Simulation summary

[BEEF-vdW] LaYNi4Sn2 in P-6m2: DOS within ~0.4 eV of E_F = 0.694 states/eV per atom
[OFR2] trigonal Ca2Ag6Zn in P-3m1, copper substitutional on silver (Cu(Ag)), 1-in-18 replacement: DOS within ~0.4 eV of E_F = 0.368 states/eV per atom
[DFT-PBEsol] orthorhombic CaVO3 in Pnma: DOS within ~0.4 eV of E_F = 0.391 states/eV per atom
[DFT-HSE06] tetragonal V3Ta2NbC6 in P4mm: DOS within ~0.4 eV of E_F = 0.344 states/eV per atom
[DFT (LDA)] hexagonal Y6ZnTe2 in P-62m, selenium substitutional on tellurium (Se(Te)), 1-in-6 replacement: DOS within ~0.4 eV of E_F = 1.266 states/eV per atom
[DFT-r2SCAN] tetragonal YRhNiB2C in I-4m2, neutral antisite rhodium on the nickel sublattice (Rh(Ni)), 30-site supercell: DOS within ~0.4 eV of E_F = 0.213 states/eV per atom
[DFT-PBEsol] Fe3Al in I4/mmm: DOS within ~0.4 eV of E_F = 1.021 states/eV per atom, spin polarisation near the Fermi level = -24.15 %, largest single-site spin moment (m_max) = 2.354 μB; vs observed: Fe3Al (D03, Fm-3m): ordered moment 2.14 μB (for Fe, the other Fe site, not Fe1)
[SOGGA] tetragonal Ti4MoAl3 in P4/mmm, neutral antisite aluminum on the molybdenum sublattice (Al(Mo)), 32-site supercell: DOS within ~0.4 eV of E_F = 0.869 states/eV per atom